Simulation summary

According to DFT-PBE, orthorhombic ordered Sn0.125Ge0.125Si0.75 [Amm2] (-1.6% uniaxial strain along [010]) (remark: doubtful: the gap is so narrow that the bands may be crossed or inverted) has a calculated band-gap energy of 0.06 eV. At the DFT-r2SCAN level, trigonal MgCr2Si2O8 [P-3c1] shows a net magnetization of 0.46 μB per atom. At the DFT-PBEsol level, tetragonal LiAuSb [P4/nmm] (-3% biaxial strain in the (100) plane) shows a calculated band-gap energy of 0.00 eV. At the PBE+D3 level, ilmenite-type AgBiO3 (on the lattice of NaBiO3) (remark: doubtful) shows a density of states within about 0.2 eV of the Fermi energy of 0.207 states/eV per atom. According to DFT-PBE, hexagonal CuIn2GeO6 [P-6m2] (at 16 GPa) has a cell volume per atom of 11.2 A^3/atom. According to PET-OMat-S (machine-learned potential), orthorhombic Co5Pd [Amm2] (+1.5% biaxial strain in the (001) plane) has a cell volume per atom of 11.9 A^3/atom. At the DFT (LDA) level, CuCoPtNi [Pmmm] (-1.5% biaxial strain in the (100) plane) shows a D(E_F) of 1.358 states/eV per atom, a ⟨v_F⟩ of 2.657 10⁵ m/s, a spin polarisation of the electronic states near the Fermi level of -57.92 %, a largest on-site spin moment of 1.574 μB, a strain energy per atom of 4.234 meV per atom and an average in-plane normal stress (+ tensile, − compressive) of -4.270 GPa. According to r2SCAN+SOC, cubic WO3 [Pm-3m] (on the lattice of ReO3) has a Voigt-Reuss-Hill Poisson ratio ν_VRH of 0.294, a longitudinal sound speed in the polycrystalline material of 8.232 km s⁻¹, a polycrystalline transverse sound velocity of 4.446 km s⁻¹ and a θ_D from the mean sound velocity of 626.0 K. Experiment gives unstrained WO3 (phase not stated) a Debye temperature of 380 K (1 to 55 K, calorimetric, heat capacity). At the DFT-PBEsol level, orthorhombic Mg3CoF8 [Cmmm] (+2% biaxial strain in the (100) plane, other dimensions held) shows a net magnetization of 0.25 μB per atom. According to LDA (VWN), Co2Ag [P-3m1] (on the lattice of Co2Pd) has a density of states within about 0.2 eV of the Fermi energy of 0.743 states/eV per atom, a ⟨v_F⟩ of 3.864 10⁵ m/s, a spin polarisation of the electronic states near the Fermi level of -56.52 % and a largest on-site spin moment of 1.661 μB. According to PET-MAD-S 1.6 (machine-learned potential), NbTa2Si6 [C2/m] has a formation energy from the elements of -0.40 eV per atom. According to DFT-PBEsol, cubic FeRhPdSn [F-43m] (at 15 GPa) has a cell volume per atom of 14.1 A^3/atom.